{"compound": "ordered Si0.5Ge0.5", "space_group": "Cm", "system": "(001) plane strained biaxially by -1.6%", "method": "GFN1-xTB (tight binding)", "mean atomic volume [Å³ per atom]": 22.6}
{"compound": "KLiPdBr4", "space_group": "Pmmm", "method": "PET-MAD-S 1.6 (machine-learned potential)", "remark": "without LO-TO splitting", "highest Γ-point phonon frequency [cm^-1]": 255}
{"compound": "Sr2InTaO6", "space_group": "I4/m", "system": "on the lattice of Sr2GaTaO6", "method": "PBEsol", "static relative permittivity": 21.1}
{"compound": "ordered Hg0.2Zn0.8S", "space_group": "R3m", "method": "PET-MAD-S 1.6 (machine-learned potential)", "frequency of the lowest Γ-point optical mode (negative values denote imaginary frequencies) [cm^-1]": 24.95}
{"compound": "Sc2LuLaO6", "space_group": "P-3m1", "system": "(0001) plane strained biaxially by -0.5%", "method": "r²SCAN", "cell length a [Å]": 3.622, "cell length c [Å]": 12.39, "theoretical density [g/cc]": 5.897, "avg. NN distance rNN [Å]": 2.115, "shortest Sc–X distance (X in the first shell) [Å]": 2.036, "maximum distance from Sc to its first-shell neighbors [Å]": 2.091}
{"compound": "HfS2", "space_group": "Pca21", "method": "PBE", "orientationally averaged effective hole mass (harmonic average) [mₑ]": 0.374}
{"compound": "TaZn3", "space_group": "Pm-3m", "method": "PET-OMAD-S (machine-learned potential)", "mean atomic volume [Å³ per atom]": 14.5}
{"compound": "Al4Ge", "space_group": "R-3m", "method": "r²SCAN", "remark": "doubtful", "orientationally averaged effective hole mass (harmonic average) [mₑ]": 0.273}
{"compound": "ordered In0.5Ga0.5S", "space_group": "P-6m2", "method": "PET-OMAD-S+D3(BJ) (machine-learned potential)", "mean atomic volume [Å³ per atom]": 22.4}
{"compound": "CuFeLa4O8", "space_group": "Cmmm", "system": "+1.6% biaxial (010) strain at constant perpendicular cell length", "method": "PBEsol", "max. atomic spin moment ms [μB]": 2.687, "E(ε) − E(0) [meV/atom]": 7.543, "avg. in-plane stress (+ = tension) [GPa]": 5.474}
{"compound": "ordered Sn0.5Ge0.5Se0.5Te0.5", "space_group": "R3m", "system": "+1.12% shear deformation between [0001] and [1-100]", "method": "PBE", "remark": "doubtful", "orientationally averaged effective hole mass (harmonic average) [mₑ]": 0.147}
{"compound": "SnMgAs2", "space_group": "R3m", "system": "under uniaxial strain of +1.5% in the [0001] direction", "method": "PBE", "E(ε) − E(0) [meV/atom]": 1.227, "σ (uniaxial, tension positive) [GPa]": 0.918}
{"compound": "Cr2HfZrN4", "space_group": "P2/m", "method": "PET-OMat-S (machine-learned potential)", "mean atomic volume [Å³ per atom]": 10.3}
{"compound": "BaHfS3", "space_group": "P4mm", "method": "RPBE", "remark": "doubtful: it includes the strain energy of another functional's geometry", "ΔHf [eV/atom]": -1.87}
{"compound": "InAg2Mg", "space_group": "Fm-3m", "system": "under uniaxial strain of -1.5% in the [111] direction", "method": "PBEsol", "theoretical band gap Eg [eV]": 0.00}
{"compound": "Fe11TiLuC", "space_group": "Imm2", "method": "PBE", "mean atomic volume [Å³ per atom]": 12.3}
{"compound": "ordered Mg0.4Zn0.6O", "space_group": "Imm2", "system": "-2.25% biaxial (001) strain at constant perpendicular cell length", "method": "rigid-ion Morse (force field)", "E(ε) − E(0) [meV/atom]": 11.40, "avg. in-plane stress (+ = tension) [GPa]": -7.236}
{"compound": "ordered InP0.5As0.5", "space_group": "P-4m2", "system": "under uniaxial strain of +1.5% in the [001] direction", "method": "GFN1-xTB (tight binding)", "frequency of the lowest Γ-point optical mode (negative values denote imaginary frequencies) [cm^-1]": 34.78}
{"compound": "NbHf3O8", "space_group": "Amm2", "system": "under uniaxial strain of -1% in the [010] direction", "method": "PET-OMat-S (machine-learned potential)", "E(ε) − E(0) [meV/atom]": 0.778, "σ (uniaxial, tension positive) [GPa]": -2.237}
{"compound": "eta2-CuAl", "system": "initial space group C2/m", "method": "LDA", "shortest Cu–X distance (X any atom) [Å]": 2.349}
{"compound": "Ga2SeS", "space_group": "P-6m2", "method": "PBE+D3(BJ)", "theoretical band gap Eg [eV]": 1.04}
{"compound": "Sn2PO4Cl", "space_group": "Ama2", "system": "(001) plane strained biaxially by -0.8%", "method": "PBEsol", "remark": "doubtful", "CBM effective mass [mₑ]": 0.39}
{"compound": "Ba3MgNb2O9", "space_group": "P-3m1", "method": "r²SCAN", "theoretical minimum vertical band gap [eV]": 3.479}
{"compound": "Cr3Si-type V3Ge", "method": "LDA", "electronic DOS in a window of about ±0.2 eV centered on the Fermi energy [states/eV per atom]": 1.544}